transition-state theory on optB88-vdW//r2SCAN+rVV10 (no better than guessing on published processes) gives the initial uptake of tetrakis(ethylmethylamido)hafnium after the inhibitor 3-hexyne (100 Pa; a layer with a one-molecule gap in each cell wherever it stays) on clean Cu(111) surface versus an a-SiO₂ surface with 4.1 OH groups per nm² (p_precursor = 10 Pa) (remark: r2SCAN+rVV10 missed its lab check on sticking probabilities; first steps on ideal surfaces, not a film's selectivity; one patch of a glass that a learned potential made; the slab has a lower form; this approach missed its lab check on selectivity; uptake on Cu(111) is rough; uptake on SiO2 may be too high) a log10 of the relative uptake rate on Cu(111) versus SiO₂ at 150 °C of 0.0, a log10 of the relative uptake rate on Cu(111) versus SiO₂ at 250 °C of 0.0 and a log10 of the relative uptake rate on Cu(111) versus SiO₂ at 350 °C of -0.3.

transition-state theory on optB88-vdW//r2SCAN+rVV10 predicts that tetrakis(tert-butoxo)hafnium adsorbed on a full inhibitor layer of acetic acid (bound by AcOH → C2H3O2* + ½ H2; 7.4 per nm²) on pristine W(110) (lateral cell area 1.48 nm², under 10 Pa of gas) (remark: not checked against measurements; with estimated vibrations) has a common logarithm of the fraction of sites occupied by the intact molecule at equilibrium at 250 °C, disregarding reactions of -8.0.

HSE06 ΔSCF on r2SCAN+rVV10 geometries predicts that an N atom (in C2H6N; bonded to 2 C, and to Al of the surface) of reacted SiMe2(NMe2)2 (split into C4H12NSi (on Al and O) and C2H6N (on Al)) on pristine (0001) facet of α-phase Al₂O₃ (adsorbate coverage of 0.73 per nm²) (remark: not checked against measurements; other products may be lower) has a ΔBE(N 1s) relative to N bonded to 2 C and 1 Si in Me2Si(NMe2)2(g) of -1.67 eV.

HSE06 ΔSCF on r2SCAN geometries predicts that an O atom (neighbours Ga at 1.82 Å (which has 4 O), Zn at 2.04 Å (3 O), In at 2.10 Å (5 O); 2.38 Å from the defect) at an O vacancy (charge +2; the missing O was bonded to 2 In, 1 Ga and 1 Zn; nearest metals Zn at 1.8 Å, Ga at 2.5 Å, In at 2.6 Å, In at 2.7 Å and Zn at 3.5 Å) in amorphous InGaZnO_x (In/Ga/Zn molar ratio 4/2/3) (remark: not checked against measurements; a learned potential made the glass; the structure isn't a minimum in HSE06; without the cell's charged background, about 0.2 eV higher per unit of positive charge) has an O 1s core-level binding energy shift relative to the O average in the defect-free film of 0.22 eV.

RPBE at r2SCAN's lattice predicts that a complex of a B-on-Be substitution and an interstitial H atom in wurtzite beryllium monoxide in #186 (charge state -2, C1 symmetry) has a length of the defect's B-H bond of 1.145 Å.

r2SCAN-D4//ωB97X-D3(BJ) predicts that the gas-phase ion-pair formation e⁻ + Al(OiPr)2 → Al(OiPr)⁺ + OiPr⁻ + e⁻ (remark: not checked against measurements) has a thermodynamic energy threshold E_thr at 0 K of 9.53 eV.

ωB97M-V//ωB97X-D3(BJ) predicts that gaseous iPrCp (name: isopropylcyclopentadienyl radical) has an anion relaxation energy (E_relaxed − E_neutral geometry) of -0.19 eV.

r2SCAN-D4//ωB97X-D3(BJ) gives the gas-phase dissociation SbEtCl2 → SbCl2 + C2H5 (remark: not checked against measurements) a D_0 of 2.16 eV.

r2SCAN with a full core hole predicts that an O atom (neighbours Ga at 1.90 Å (which has 4 O), Zn at 1.99 Å (4 O), In at 2.13 Å (6 O), In at 2.20 Å (6 O)) in amorphous InGaZnO_x (In/Ga/Zn molar ratio 1/2/1) (defect-free, melt-quenched sample 4, broadened by 1 eV, energy scale aligned to the experimental peak of ZnO) (remark: such values missed their lab check; a learned potential made the glass) has an O K-edge onset energy (σ = 0.25 Mb) of 532.75 eV, an O K-edge XAS centroid (528–548 eV) of 538.59 eV, a position of the 1st of 2 absorption peaks at the O K edge of 534.7 eV and an O K-edge XAS peak position (peak 2 of 2) of 538.2 eV.

HSE06 hybrid DFT gives interstitial H in a stack of monoclinic HfO₂(001) sandwiched between Ti₃AlC(001) electrodes (monoclinic HfO₂ side of interface 1, 8.5 Å from the outer electrode plane, sheet density 7.5×10¹³ cm⁻²) (remark: one site in one model; run without spin) a charge state at the electrode Fermi level of -1 e, a ΔN_Bader of the electrode due to the defect (positive for electrons gained) of -0.16, a shortest bond length of the H atom, to Hf of 1.95 Å and a Q_Bader(H) of -0.53 e.

r2SCAN+rVV10 predicts that a polar o-phase (Pca21) Hf₀.₅Zr₀.₅O₂ (010) film with 6 layers of metal ions and vacuum on both sides (P ∥ c, alt. Hf/Zr planes, O swapped for NH on both sides, 1 per side per 27 Å²) (remark: not checked against measurements; sensitive to the arrangement of H) has a mean bond distance of NH bridging 2 cations on the side with the higher vacuum level of 2.14 Å, an avg. Bader charge of 2-fold cation-coordinated NH on the slab face with higher E_vac of -1.17 e, a mean bond distance from O to its 2 nearest-neighbor cations at the surface where the vacuum level is higher of 2.03 Å, a ⟨q_Bader⟩ of O bound to 2 cations at the higher-E_vac surface of -1.28 e, a mean bond distance from O to its 3 nearest-neighbor cations at the surface where the vacuum level is higher of 2.11 Å and a ⟨q_Bader⟩ of O bound to 3 cations at the higher-E_vac surface of -1.34 e.

HISS gives substitutional N at the O site in a-InGaZnO with In:Ga:Zn = 1:1:2 (O site coordinated by one Ga (1.90 Å), two Zn (2.08, 2.25 Å) and one In (2.09 Å) in the pristine host, Fermi level at CBM, relative to ½N₂ and ½O₂) (remark: a learned potential made the glass; not checked against measurements, and a related check on crystals missed; one site in one model) a formation energy in charge state +1 of 6.76 eV and a formation energy in charge state -1 of 2.92 eV.

HSE06 (partly with r2SCAN force constants) + T-matrix and Boltzmann transport gives Na on Al's site in wurtzite AlN in P63mc (charge -2, no free-carrier scattering, averaged over directions) (remark: the same calculation in r2SCAN missed its lab check on dopants that give free carriers; the defect's scattering is probably a little low) a κ_ph (T = 300 K, n_def = 1 × 10¹⁷ cm⁻³) of 340 W/mK, a 300 K lattice thermal conductivity at a defect density of 1E18 cm-3 of 334 W/mK, a k_L (300 K, defect conc. 1e19 cm⁻³) of 295 W/mK, a 300 K lattice thermal conductivity at a defect density of 1E20 cm-3 of 175 W/mK and a lattice thermal conductivity (LTC) with 1 × 10^21 defects/cm^3 at T = 300 K of 66.1 W/mK.

LAK on r2SCAN geometries gives an O atom (bonded to 1 Ga and 3 Zn; 2.91 Å from the defect) at interstitial H (charge -1; as a hydroxyl; nearest metals Zn at 2.3 Å, Ga at 2.5 Å, Ga at 2.5 Å, Zn at 2.6 Å and Zn at 2.8 Å) in amorphous InGaZnO_x (In/Ga/Zn molar ratio 2/1/2) (remark: such values missed their lab check; a learned potential made the glass; metals trap two of the electrons, and in HSE06 such forms are almost never as stable as charge +1) a nuclear quadrupole coupling constant C_Q of ¹⁷O of -2.43 MHz.

r2SCAN+rVV10 gives N in place of O at the 180° domain wall on (100) in polar orthorhombic (Pca21) Hf0.5Zr0.5O2 (with the tetragonal pattern kept and the polar layers in register, cations ordered in planes that alternate along c, charge -1, defect at (0.25, 0.25, 0.25) of the non-polar parent's cell, 4-fold O site, one defect per 51 Å² of wall) (remark: not checked against measurements; uncorrected for its images' field, which can attract the wall) a magnitude of the defect energy difference between the two domains of 0.015 eV.

r2SCAN+rVV10 gives CF2 adsorbed on 4H-SiC(0001), with one H on each top Si atom (coverage 1.02 per nm², intact) (remark: at best metastable, as a reacted form is lower in r2SCAN+rVV10) an adsorption-induced deformation energy of the surface of 0.00 eV, an adsorbate distortion energy of 0.00 eV, an E_int between the deformed adsorbate and surface of -0.12 eV, a non-local van der Waals contribution to the adsorption energy of -0.09 eV, a ΔZPE_ads of 0.01 eV and a highest harmonic ν̃ of the adsorbate of 1207 cm-1.